{"formula": "amorphous HfO2 surface bearing 6.7 OH groups per nm²", "case": "reaction O-H* + Hf(MeCp)2Me(OMe) → O-Hf(MeCp)2(OMe)* + CH4 (Hf(MeCp)2Me(OMe) = methoxo(methyl)bis(methylcyclopentadienyl)hafnium) at a full inhibitor layer of acetic acid (bound by AcOH + OH* → C2H3O2* + H2O; 6.7 per nm²), less one molecule per cell,, supercell area of 1.19 nm²", "xc": "ωB97M-V//r2SCAN+rVV10", "remark": "not checked against measurements; a surface atom is drawn up, over an unknown barrier; one patch of a glass that a learned potential made", "energy of the adsorbed products relative to the separated reactants [eV]": -1.62, "reaction energy between isolated reactants and isolated products [eV]": -1.41}
{"formula": "gas-phase ion-pair formation e⁻ + GaMeF → GaF⁺ + CH3⁻ + e⁻", "xc": "r2SCAN-D4//ωB97X-D3(BJ)", "remark": "not checked against measurements", "thermodynamic threshold (T = 0 K) [eV]": 11.36}
{"formula": "atomic Cl on Si-terminated PtSi(011) (axes b < a < c)", "xc": "rev-vdW-DF2", "remark": "this method missed its lab check on binding energies", "harmonic Gibbs free energy of adsorption at 10 Pa and 200 °C [eV]": -2.83, "harmonic Gibbs free energy of adsorption at 10 Pa and 300 °C [eV]": -2.63, "harmonic Gibbs free energy of adsorption at 10 Pa and 400 °C [eV]": -2.43}
{"formula": "the gas-phase dissociation SiMe3(OiPr)⁺ → SiMe2(OiPr)⁺ + CH3", "xc": "ωB97M-V//ωB97X-D3(BJ)", "remark": "not checked against measurements", "energy change on dissociation at 0 K [eV]": 0.66}
{"formula": "the reaction Al(N(CH3)2)2Br* → Al(N(CH3)2)2* + Br* on Al-terminated Al3Ta(110)", "xc": "rev-vdW-DF2", "dTS(Al-Br), breaking bond [Å]": 3.70, "imaginary frequency of the transition state (magnitude, rigid slab) [cm-1]": 24, "ZPE correction to the forward barrier [eV]": -0.03}
{"formula": "amorphous multicomponent oxide with In, Ga and Zn cations in a mole ratio of 1:1:2", "case": "O atom (bonded to 2 In and 2 Zn; 3.93 Å from the defect) at interstitial H (charge +1; as a hydroxyl; nearest metals Ga at 2.4 Å, Zn at 2.5 Å, Ga at 3.2 Å, In at 3.3 Å and In at 3.6 Å)", "xc": "LAK on r2SCAN geometries", "remark": "such values missed their lab check; a learned potential made the glass", "¹⁷O quadrupolar coupling constant C_Q [MHz]": 3.16}
{"formula": "CHCCHC(C)CHC/Ru(10-11)", "xc": "rev-vdW-DF2", "d_min(C–Ru), adsorbate C to surface Ru [Å]": 2.07, "max. C-C bond length (adsorbate) [Å]": 1.49}
{"formula": "the gas-phase dissociative electron attachment e⁻ + MoO2(OiPr) → MoO2 + OiPr⁻", "xc": "r2SCAN-D4//ωB97X-D3(BJ)", "remark": "not checked against measurements", "thermodynamic threshold (T = 0 K) [eV]": 2.82}
{"formula": "wurtzite-type CoO(0001) surface with a bridging OH coverage of 5.7 nm⁻² (model of the native oxide of Co)", "case": "reaction Ru(EtCp)2 → C14H17Ru* + H* (by C-H scission; Ru(EtCp)2 = bis(ethylcyclopentadienyl)ruthenium) at a full inhibitor layer of butanethiol (bound by BuSH + OH* → C4H9S* + H2O; 5.7 per nm²), supercell area of 1.40 nm²", "xc": "optB88-vdW//r2SCAN+rVV10", "remark": "not checked against measurements; from a constrained structure, not a true saddle; this method nearly closes the oxide's gap", "transition-state energy referenced to the reactants at infinite separation [eV]": 6.09, "activation energy from the adsorbed state [eV]": 6.78, "ΔETS, inhibited minus uninhibited surface, each at its best site [eV]": 6.11}
{"formula": "zinc-blende-type AlN alloyed with B and Y at cation fractions of 12.5% and 12.5%, respectively", "case": "fully relaxed Al36B6Y6N48 supercell, one special quasi-random structure", "xc": "r2SCAN+rVV10", "cell volume divided by the number of cation sites [Å3]": 21.41}
{"formula": "gas-phase dissociative ionization e⁻ + MoCl(NCMe)2 → MoCl(NCMe)⁺ + MeCN + 2 e⁻", "case": "NCMe: acetonitrile", "xc": "r2SCAN-D4//ωB97X-D3(BJ)", "remark": "not checked against measurements", "thermodynamic threshold (T = 0 K) [eV]": 7.22}
{"formula": "Ni at the coincidence interface of Cu(111) with Ru(0001)", "case": "one solute atom per 0.72 nm², matched at 13:12 surface cells, rotated by 16.1°, Ru strained by -2.7% and -2.7%", "xc": "RPBE", "remark": "not checked against measurements; an idealized interface, with no sites tried inside the Ru", "lowest segregation energy, referenced to a substitutional site in bulk Cu (negative values favour segregation) [eV]": -0.03}
{"formula": "an isolated pair of neutral Cr and Ag atoms", "case": "lowest electronic state found, classical scattering by the repulsive part of the potential, by centre-of-mass energy", "xc": "scalar-relativistic MP2", "remark": "not checked against measurements; less sure, as one determinant describes the pair poorly", "diffusion cross section at 100 eV [Å²]": 4.05, "diffusion cross section at 300 eV [Å²]": 2.50, "diffusion cross section at 1000 eV [Å²]": 1.39, "diffusion cross section at 3000 eV [Å²]": 0.733}
{"formula": "isolated neutral P–Ca diatomic system", "case": "lowest electronic state found, unrestricted calculation", "xc": "scalar-relativistic r2SCAN", "S² expectation value at an internuclear distance of 0.45 Å": 0.75, "S² expectation value at an internuclear distance of 0.5 Å": 0.75, "S² expectation value at an internuclear distance of 0.6 Å": 0.76, "S² expectation value at an internuclear distance of 0.7 Å": 0.76, "S² expectation value at an internuclear distance of 0.8 Å": 8.78, "S² expectation value at an internuclear distance of 0.9 Å": 0.77}
{"formula": "molybdenum diarsenide", "sg": "C2/m", "case": "relaxed using the r2SCAN functional, b the shortest axis and a the longest", "xc": "r2SCAN+SOC + Boltzmann transport with a constant relaxation time", "remark": "the same calculation in r2SCAN missed its lab check on Hall coefficients for a constant mean free path; a component's sign depends on the scattering that is assumed; so anisotropic that a polycrystal's value can lie far from the mean", "orientationally averaged weak-field ordinary Hall coefficient at 295 K [×10⁻¹⁰ m³/C]": -0.294}
{"formula": "Ir(EtCp)(cod) adsorbed on Ir(111) precovered with 3.7 NH per nm²", "case": "1.61 nm² cell, cod: 1,5-cyclooctadiene", "xc": "RPBE//rev-vdW-DF2", "remark": "the same calculation in rev-vdW-DF2 missed its lab check on clean surfaces; the search may have missed a lower arrangement of the layer; it binds differently on the clean surface", "ΔΔE_ads vs. clean surface (positive = weaker binding) [eV]": 0.11}
{"formula": "elementary step CHCHCCCH* → CHCCCH* + CH* on Si-terminated IrSi(011) (b < a < c setting)", "xc": "RPBE//rev-vdW-DF2", "remark": "not checked against measurements", "energy change of the surface reaction, each species adsorbed on its own [eV]": 1.56}
{"formula": "a-InGaZnO4 at a low density of 5.24 g/cm³", "case": "In atom (bonded to 6 O; 3.89 Å from the defect) at interstitial H (charge +1; as a hydroxyl; nearest metals Zn at 2.5 Å, Zn at 2.5 Å, In at 2.8 Å, In at 2.8 Å and Ga at 2.9 Å)", "xc": "r²SCAN", "remark": "such values missed their lab check, which had only other elements; a learned potential made the glass; includes a lasting rearrangement of the glass", "¹¹⁵In C_Q [MHz]": -218, "asymmetry parameter η of the electric field gradient tensor": 0.53}
{"formula": "3C-silicon carbide", "case": "interstitial nitrogen atom (N_i)", "xc": "HSE06", "remark": "a lower state may be missing; this method missed its lab check on levels", "ZPL energy for hole capture by the 0 charge state [eV]": 1.12, "dFC (hole capture, initial charge state 0) [eV]": 0.44, "⟨ħω⟩ (h⁺ capture, initial q = 0) [meV]": 116, "lower bound on the electron–phonon coupling strength (Huang–Rhys S) for hole capture at defect charge 0": 3.8, "classical barrier for nonradiative hole capture in charge state 0 [eV]": 0.26, "emission peak energy for radiative hole capture in charge state 0 [eV]": 0.68}
{"formula": "NiAs-type platinum monobismuthide", "case": "after r2SCAN structural relaxation", "xc": "LAK + Boltzmann transport with a constant mean free path", "remark": "the same calculation in r2SCAN missed its lab check", "apparent Hall density at T = 295 K based on the magnitude of the average RH [×10²² cm⁻³]": 4.74, "ratio of Hall mobility to mean free path (in nm) at 295 K [cm²/Vs]": 1.32}
{"formula": "polar orthorhombic (Pca21) ZrO2 with Al on 6.25% of the cation sites and F on 3.12% of the anion sites", "case": "stress-free, one quasi-random Zr30Al2O62F2 cell, uniform polarization reversal with the polar and spacer layers swapping roles", "xc": "LDA", "remark": "the same calculation in r2SCAN+rVV10 missed its lab check; real films switch at far lower fields", "intrinsic Ec from the steepest slope of the path (forward) [MV/cm]": 8.3, "intrinsic coercive field for backward switching, from the steepest slope of the energy path [MV/cm]": 4.2}
{"formula": "CH3CH(CH2)CH3* → CH3C(CH2)CH3* + H* on Al/Co-terminated CoAl(110)", "xc": "RPBE//rev-vdW-DF2", "remark": "not checked against measurements", "energy change of the surface reaction, each species adsorbed on its own [eV]": -0.38}
{"formula": "isolated neutral Na–Ar diatomic system", "case": "lowest electronic state found, unrestricted calculation", "xc": "scalar-relativistic r2SCAN", "S² expectation value at an internuclear distance of 0.9 Å": 0.75, "S² expectation value at an internuclear distance of 1 Å": 0.75, "S² expectation value at an internuclear distance of 1.1 Å": 0.75, "S² expectation value at an internuclear distance of 1.2 Å": 0.75, "S² expectation value at an internuclear distance of 1.3 Å": 0.75, "S² expectation value at an internuclear distance of 1.4 Å": 0.75}
{"formula": "gas-phase dissociative ionization e⁻ + PMe2Ph → PMe2⁺ + Ph + 2 e⁻", "xc": "B2GP-PLYP-D3(BJ)//ωB97X-D3(BJ)", "remark": "not checked against measurements", "thermodynamic threshold (T = 0 K) [eV]": 11.51}
{"formula": "Mo (110), bare", "case": "reaction Mo(CO)6 → Mo(CO)5* + CO* at a full inhibitor layer of butyl(dimethylamino)dimethylsilane (bound by SiMe2(nBu)(NMe2) → SiC8H20N* + ½ H2; 2.0 per nm²), less one molecule per cell,, cell footprint 1.54 nm², gas pressure set to 10 Pa", "xc": "transition-state theory on rev-vdW-DF2//r2SCAN+rVV10", "remark": "not checked against measurements; with estimated vibrations", "log10 of the reverse rate constant in s⁻¹ at 250 °C": 9.3, "log10 of the reaction probability per surface collision at 250 °C": 0.0}
{"formula": "the gas-phase ligand exchange HfI4 + Si2H6 → HfHI3 + SiH3SiH2I", "xc": "ωB97M-V//ωB97X-D3(BJ)", "remark": "not checked against measurements", "enthalpy of reaction at 298 K [kJ/mol]": 105.0, "Gibbs free energy change for the reaction at 100 °C and 1 bar [kJ/mol]": 90.6, "Gibbs free energy change for the reaction at 200 °C and 1 bar [kJ/mol]": 86.2, "Gibbs free energy change for the reaction at 300 °C and 1 bar [kJ/mol]": 81.7, "Gibbs free energy change for the reaction at 400 °C and 1 bar [kJ/mol]": 77.0}
{"formula": "amorphous Al2O3 with 7.2 OH per nm²", "case": "reaction Ru(tmm)(CO)3 → Ru(tmm)(CO)2* + CO (Ru(tmm)(CO)3 = tricarbonyl(trimethylenemethane)ruthenium) at a full inhibitor layer of bis(dimethylamino)dimethylsilane (bound by SiMe2(NMe2)2 + H* → SiC4H12N* + C2H7N; 1.8 per nm²), 1.11 nm² cell", "xc": "HSE06-D3(BJ)//r2SCAN+rVV10", "remark": "not checked against measurements; one patch of a glass that a learned potential made; the slab has a lower form", "energy of the adsorbed products relative to the separated reactants [eV]": 1.40, "reaction energy between isolated reactants and isolated products [eV]": 1.50}
{"formula": "wurtzite GaN with Sc on 45.8% of the cation sites", "case": "stress-free, one quasi-random Ga26Sc22N48 cell", "xc": "r2SCAN+rVV10", "cell volume divided by the number of cation sites [Å3]": 25.13, "lattice parameter ratio c/a": 1.539, "ū (cell-averaged internal parameter)": 0.3928}
{"formula": "Ni(111) + 9.6 S/nm² (adsorbed on the bare surface)", "case": "removal of one surface atom as Ni(g), cell area 0.62 nm²", "xc": "rev-vdW-DF2//r2SCAN+rVV10", "remark": "not checked against measurements; a rebuilt layer, which a real surface needn't reach; an upper bound; its electronic state is in doubt", "removal energy at the easiest site found, with any ligands taken from the surface [eV]": 5.04}
{"formula": "polar orthorhombic (Pca21) HfO2 with Yb on 6.25% of the cation sites and compensating vacancies on 1.56% of the O sites", "case": "zero external stress, single Hf30Yb2O63 SQS cell, concerted ferroelectric switching via tetragonal geometry", "xc": "r2SCAN+rVV10", "remark": "not checked against measurements; the tetragonal structure is distorted", "energy barrier for polarization reversal [meV per formula unit]": 65.6, "energy of the switched state relative to the initial state, with the dopant sites unchanged [meV per formula unit]": 12.9, "Ps = ΔP/2 along the c axis [μC/cm2]": 49.7}
{"formula": "amorphous In-Ga-Zn oxide (In:Ga:Zn = 2:1:3)", "case": "O atom (bonded to 2 In and 1 Zn at 1.96 to 2.21 Å), defect-free, quenched sample 1", "xc": "r²SCAN", "remark": "such values missed their lab check; a learned potential made the glass", "¹⁷O quadrupolar coupling constant C_Q [MHz]": 4.97, "asymmetry parameter η of the electric field gradient tensor": 0.41}
{"formula": "gaseous GeMe3(NHtBu)", "case": "name: (tert-butylamino)trimethylgermane", "xc": "binary-encounter-Bethe (BEB) theory on Hartree-Fock orbitals with an ωB97M-V threshold", "remark": "not checked against measurements", "electron-impact TICS at 70 eV [Å²]": 25.0, "electron-impact TICS at 100 eV [Å²]": 24.3, "electron-impact TICS at 200 eV [Å²]": 19.1, "electron-impact TICS at 500 eV [Å²]": 11.1, "electron-impact TICS at 1000 eV [Å²]": 6.70}